DFT results

Q: What does LAK give for Pd2Si (P-62m)?
A: The near-Fermi-level density of states (DOS, window half-width ≈ 0.2 eV) is 0.217 states/eV per atom.

Task: estimate the DFT (PBEsol) result for Ni3Co3Fe2 (P4mm) ((110) biaxial strain, ε∥ = +4.5%, ε⊥ = 0).
Answer: average nearest-neighbour interatomic distance 2.464 angstrom, smallest first-neighbour distance of nickel 2.464 angstrom and maximum first-shell bond length around nickel 2.575 angstrom

Task: estimate the r2SCAN meta-GGA result for Ge2Sb2Se5 (Cm) (-0.8% equibiaxial strain in (010)) (remark: doubtful: the gap is so narrow that the bands may be crossed or inverted).
Answer: computed VBM–CBM gap 0.08 eV

Q: What does PBEsol+D3(BJ) give for a sheet of Sb2Te3?
A: The conduction band minimum below the vacuum level is 4.28 eV.

Q: What does DFT (PBE) give for EuSr3Si8 (R32)?
A: The volume per atom is 23.2 Å^3/atom.

Task: estimate the SevenNet-0 (machine-learned potential) result for GaBNSb (P3m1).
Answer: volume per atom 16.1 Å^3/atom

Task: estimate the GFN1-xTB (tight binding) result for face-centered cubic titanium.
Answer: shear modulus (VRH average) 63.12 GPa, VRH Young's modulus 166.7 GPa, elastic stiffness c11 226.4 GPa, elastic stiffness c12 119.3 GPa, elastic stiffness c44 70.44 GPa and Voigt-Reuss-Hill Poisson ratio ν_VRH 0.321
Measurements on Ti (P63/mmc) find a Poisson's ratio of 0.34 (>99% purity). Measurements on Ti (hcp, P63/mmc) find a Young's modulus of 110 GPa. Measurements on Ti (hexagonal, P63/mmc) find a shear modulus of 44 GPa.

Q: What does r2SCAN meta-GGA give for NiCoRuGe6 (Imm2)?
A: The volume per atom is 15.5 Å^3/atom.

Q: What does DFT (PBEsol) give for In3Ag6Au5 (P3m1) (-0.75% equibiaxial strain in (0001))?
A: The near-Fermi-level density of states (DOS, window half-width ≈ 0.4 eV) is 0.267 states/eV per atom and the average in-plane normal stress (+ tensile, − compressive) is -1.024 GPa.

Task: estimate the HSE06 hybrid DFT result for a sheet of Ga2TeSe (+3% uniaxial strain along a shortest lattice vector) (remark: doubtful).
Answer: conduction band minimum below the vacuum level 4.26 eV

Task: estimate the PET-MAD-S 1.6 (machine-learned potential) result for ordered Hf0.5Ti0.5Te2 (Pc) (remark: without LO-TO splitting).
Answer: highest-frequency Γ mode without LO–TO splitting 216 1/cm

Task: estimate the PET-MAD-S 1.6 (machine-learned potential) result for gallium monosulfide (F-43m) (remark: doubtful: it includes the strain energy of another functional's geometry).
Answer: formation energy per atom -0.10 eV per atom
As measured, GaS (P63/mmc) has a formation enthalpy of -46.4 kcal/mol (298 K, combustion calorimetry).

Task: estimate the DFT (PBEsol) result for 4H-carborundum ((0001) biaxial strain, ε∥ = -2.4%, ε⊥ = 0).
Answer: electron effective mass m* 0.34 m_e
Experiment gives unstrained SiC (4H, P63mc) an electron mass of 0.36 m_e (conductivity).

Task: estimate the r2SCAN meta-GGA result for elemental rhodium (at 10 GPa).
Answer: near-Fermi-level density of states (DOS, window half-width ≈ 0.2 eV) 1.194 states/eV per atom, mean Fermi speed 6.601 10⁵ m/s and Tm 2347 K
As measured, Rh (fcc, Fm-3m) at ambient pressure has a melting point of 2239 K.

Task: estimate the DFT (PBEsol) result for zirconium monogermanide (Cmcm).
Answer: volume per atom 18.7 Å^3/atom

Q: What does CHGNet 0.3.0 (machine-learned potential) give for Sn2LaKO6 (P4/mmm)?
A: The elastic stiffness c44 is 57.60 GPa, the Voigt-Reuss-Hill Poisson ratio ν_VRH is 0.306, the vL (polycrystal) is 6.103 km/s, the vt (polycrystal) is 3.228 km/s and the elastic Debye temperature θD is 446.7 K.

Task: estimate the PET-OMat-S (machine-learned potential) result for ordered In0.5Ga1.5O3 (R3) (-1.2% equibiaxial strain in (0001)).
Answer: E(ε) − E(0) 3.859 meV per atom and average in-plane normal stress (+ tensile, − compressive) -4.810 GPa

Q: What does DFT (PBEsol) give for GaIn2SbAs2 (Cm)?
A: The computed VBM–CBM gap is 0.00 eV.

Q: What does DFT (PBE) give for lithium hexafluorophosphate (R-3) (+1% equibiaxial strain in (0001))?
A: The ε⊥ (normal to the (0001) plane) is -0.450 %.

Q: What does DFT (PBEsol) give for Co2AgCu2 (C2/m)?
A: The smallest first-neighbour distance of cobalt is 2.461 angstrom and the maximum first-shell bond length around cobalt is 2.857 angstrom.

Q: What does GFN1-xTB (tight binding) give for SnSi5 (P3m1)?
A: The bulk modulus K is 76 GPa.

Q: What does DFT (PBEsol) give for Ni7Pt2Fe2Mn (Pmmm)?
A: The total magnetic moment per atom is 1.22 μB per atom.

Task: estimate the DFT (PBEsol) result for Ti3GeO4 (Imm2).
Answer: formation energy per atom -2.21 eV per atom

Q: What does DFT-LDA give for Hf2BiKSe6 (P4/mmm) (remark: doubtful)?
A: The near-Fermi-level density of states (DOS, window half-width ≈ 0.2 eV) is 0.155 states/eV per atom.